DFT results

## AlCl3 adsorbed on Si0.5Ge0.5(100)-(2×1), with one Cl on each dimer atom, coverage 0.82 per nm², intact
RPBE-D3//r2SCAN+rVV10 results
remark: not checked against measurements; one random arrangement of the alloy; counts from the monomer, though the vapour can be largely dimers
adsorption energy (negative if bound): -0.41 eV

## dissociative attachment of a free electron to an isolated MoBr molecule to form Mo⁻ and Br
B2GP-PLYP-D3(BJ)//ωB97X-D3(BJ) results
remark: not checked against measurements; includes a large, rough spin-orbit shift
thermodynamic energy threshold E_thr at 0 K: 2.75 eV

## F-covered TiN(111) with all sites of the next N plane occupied by F, tricarbonyl(trimethylenemethane)ruthenium adsorbed, 10 Pa gas pressure, 0.93 nm² cell
transition-state theory on r2SCAN+rVV10 results
remark: not checked against measurements
common logarithm of the fraction of sites occupied by the intact molecule at equilibrium at 250 °C, disregarding reactions: -9.7

## Ir(CF3C(O)CC(CF3)O)* on Ir(211)
rev-vdW-DF2 results
remark: this method missed its lab check
formation energy relative to Ir(s), H2O(g), CH4(g), HF(g) and H2(g): 8.76 eV